Within HSE06 hybrid DFT, Ge4TeSe3 in Pmn21, orthorhombic is found to have a calculated direct band gap of 0.94 eV, a calculated SOC-corrected band gap of 0.82 eV and a calculated smallest same-k valence-to-conduction gap with SOC of 0.88 eV.
Sc2AsTe in R-3m, rhombohedral was studied in r2SCAN meta-GGA, where its G-modulus equals 51.7 GPa, its elastic modulus (E) equals 127 GPa, its Poisson ratio equals 0.23, its density ρ equals 5.29 g/cm³, its modulus of hydrostatic compression equals 78.3 GPa and its A^U equals 0.46.
Within r2SCAN meta-GGA, Rb2SrCaF6 in P21/c, monoclinic is found to have a ΔHf of -3.7 eV/atom.
Within r2SCAN+U, NiNp3O10 in P-1, triclinic is found to have an electron occupation of the 3d subshell per nickel atom of 8.1, an occupied Ni 3d band centre relative to the VBM of -2.58 eV, an electron occupation of the 6d subshell per neptunium atom of 1.6, an occupied Np 6d band centre relative to the VBM of -3.63 eV, an electron occupation of the 5f subshell per neptunium atom of 3.6 and an occupied Np 5f band centre relative to the VBM of -1.76 eV.